Calculations on the reaction Ni(CH2CHCH2)(Cp)* → Ni(cyclo[CCHCHCHCH])(CH2CHCH2)* + H* on Al/Ni-terminated NiAl(110) precovered with 3.2 I per nm² (0.94 nm² cell) with harmonic transition-state theory on RPBE//rev-vdW-DF2 (remark: the reactant is unbound in this method, so this means little) yield a log10 k_f(200 °C) in s⁻¹ of -1.3, a log10 k_f(300 °C) in s⁻¹ of 1.0 and a log10 k_f(400 °C) in s⁻¹ of 2.7.
Calculations on the gas-phase dissociative electron attachment e⁻ + TaCl2(OMe) → TaCl2⁻ + OCH3 with ωB97M-V//ωB97X-D3(BJ) (remark: not checked against measurements; spin-contaminated; a ground state's spin is unsure) yield a thermochemical threshold at 0 K of 3.44 eV.
Calculations on polar orthorhombic (Pca21) ZrO2 with Ge on 6.25% of the cation sites (clamped to the polar phase's (111) plane at -1% biaxial strain, in its own lowest orientation, one quasi-random Zr30Ge2O64 cell) with DFT-r2SCAN (remark: not checked against measurements) yield a calculated energy gap (counting any defect levels) of 4.35 eV.
With r2SCAN ΔSCF on r2SCAN+rVV10 geometries, we obtain for a C atom (in C6H18HfN3; bonded to 3 H and N; one of 6 alike) of the adsorbed product of the step Hf(NMe2)4 → Hf(NMe2)3* + NMe2* on pristine monoclinic ZrO2(-111) (coverage 0.75 per nm²) (remark: not checked against measurements; the product may have lower forms) a C 1s BE shift from C attached to 3 H and one N in TDMAHf vapor of -0.20 eV, an initial-state component of the C 1s XPS chemical shift with respect to C bonded to 3 H and N in gaseous tetrakis(dimethylamido)hafnium of 0.71 eV and a screening component of ΔE_B(C 1s) vs. C bound to 3 H and N in TDMAH vapor of -0.91 eV.